First-principles data

When Pt on Si's site in 3C-SiC (F-43m) (3C polytype, charge -1, spin 3/2, about Td symmetry, nucleus: C with 4 Si at 1.89 Å, 5.66 Å from the atom with the most spin, mean of 12 alike) is calculated with HSE, the principal ¹³C hyperfine coupling constant of smallest magnitude is 0.27 MHz, the intermediate-magnitude principal value of the ¹³C hyperfine tensor is 0.30 MHz, the principal ¹³C hyperfine coupling constant of largest magnitude is 0.64 MHz and the part of the ¹³C hyperfine constant a_iso due to core-electron spin polarization is 0.01 MHz.